DFT results

Task: estimate the DFT (PBEsol) result for B4P3As (R3m).
Answer: elastic constant C13 43.56 GPa, elastic constant C33 398.7 GPa, elastic constant C44 140.8 GPa, Poisson's ratio (Hill average) 0.140, Vickers hardness (empirical estimate) 23.13 GPa and longitudinal speed of sound in a polycrystal 10.03 km/s